First-principles data

Calculations on Fe5Ti4Zr(110) [P4/mmm] (film thickness 8.4 Å) with v2-sregTM yield a workfunction of 4.5 eV.